Simulation summary

| crystal | symmetry | system | theory | remark | result |
|---|---|---|---|---|---|
| L12 Pd3Sn | - | Fe_Pd defect, site fraction 1/24 | r2SCAN | doubtful: the moment doesn't fit the electron count, so bands are partly filled on this k-mesh | computed energy gap between occupied and unoccupied states 0.000 eV |
| Hg4Zn3Se2Te5 | Cm | In_Hg defect (site 3 of 4), site fraction 1/12 | HSE06 | - | computed energy gap between occupied and unoccupied states 0.000 eV |
| CaYCuSTe2 | Cmcm | Bi_Te defect, site fraction 1/12 | HSE06 | - | computed energy gap between occupied and unoccupied states 0.000 eV |
| ordered In0.2Ga0.8N | Imm2 | neutral Vac_Ga defect (site 2 of 2), calculated in a cell of 30 atoms | GW (G0W0 from r2SCAN) | - | computed energy gap between occupied and unoccupied states 0.747 eV |
| Sn2GeSi2 | P1 | neutral Si vacancy (site 3 of 4), 30-atom cell | HSE06 | - | computed energy gap between occupied and unoccupied states 0.000 eV |
| BaZnPb | P6_3/mmc | - | HSE06 | - | computed energy gap between occupied and unoccupied states 0.120 eV |
| HfZr2TiSe8 | P3m1 | Te_Se defect (site 7 of 8), site fraction 1/32 | LDA | - | computed energy gap between occupied and unoccupied states 0.000 eV |
| MgCd2ZnSe4 | P-42m | neutral Cd_i defect, calculated in a cell of 32 atoms | PBEsol | - | computed energy gap between occupied and unoccupied states 0.735 eV |
| CaInGaF6 | P312 | Mg_In defect, with 25% magnesium | DD-r2SCANH | - | computed energy gap between occupied and unoccupied states 2.653 eV; total magnetization of the cell 1 μB |
| cubic SnTe | - | Ta_Sn defect, site fraction 1/16 | r2SCAN | - | computed energy gap between occupied and unoccupied states 0.000 eV |
| Mn2CoAl | F-43m | Au_Co defect, site fraction 1/8 | HSE06 | doubtful: the moment doesn't fit the electron count, so bands are partly filled on this k-mesh | computed energy gap between occupied and unoccupied states 0.000 eV; total magnetization of the cell 66.75 μB; max. atomic spin moment ms 3.858 μB |
| Ga6N4PAs | P3m1 | - | LDA | - | computed energy gap between occupied and unoccupied states 0.000 eV |
| SnGe3Si10 | Cm | neutral Vac_Ge defect (site 3 of 3), calculated in a cell of 28 atoms | HSE06 | - | computed energy gap between occupied and unoccupied states 0.000 eV |
| InSb | P3m1 | As_In defect, site fraction 1/18 | r2SCAN | - | computed energy gap between occupied and unoccupied states 0.047 eV |
| hexagonal ZnSe | - | Pt_Zn defect, site fraction 1/18 | RS-DDH | - | computed energy gap between occupied and unoccupied states 1.151 eV; total magnetization of the cell 2 μB; max. atomic spin moment ms 0.911 μB |
| TiAgF6 | P-1 | neutral Cu_i defect, calculated in a cell of 32 atoms | PBE0 | - | computed energy gap between occupied and unoccupied states 0.625 eV; max. atomic spin moment ms 0.837 μB |
| K2Cd3SnP4 | P1 | neutral Ar_i defect, calculated in a cell of 30 atoms | r2SCAN+rVV10 | - | computed energy gap between occupied and unoccupied states 0.016 eV |
| Ca2TeO5 | C2/c | neutral Te_Ca defect, calculated in a cell of 32 atoms | PBEsol | - | computed energy gap between occupied and unoccupied states 1.017 eV |
| LiSc2RuO6 | P21/c | neutral O vacancy (site 2 of 3), 40-atom cell | r2SCAN | not the ground state | computed energy gap between occupied and unoccupied states 0.000 eV |
| TiIrP | P31m | C substituting for P (9-fold site), 1 in 9 | HSE06 | - | computed energy gap between occupied and unoccupied states 0.000 eV |
| BeZnSeTe | R3m | Sb_Se defect, site fraction 1/7 | mTASK | doubtful | computed energy gap between occupied and unoccupied states 0.000 eV |
| WMo3S2Se6 | Pm | neutral Vac_Mo defect (site 3 of 3), calculated in a cell of 24 atoms | GFN1-xTB (tight binding) | doubtful: it relaxed to a cell whose proportions differ from the given one's by over 8% | computed energy gap between occupied and unoccupied states 0.000 eV |
| MnSn4Te5 | I4 | - | HSE06 | not the ground state | computed energy gap between occupied and unoccupied states 0.094 eV; max. atomic spin moment ms 4.620 μB |
| ZnAu2F8 | P2_1/c | Ag_Zn defect, site fraction 1/4 | HSE06 | - | computed energy gap between occupied and unoccupied states 2.231 eV; total magnetization of the cell 1 μB; max. atomic spin moment ms 0.659 μB |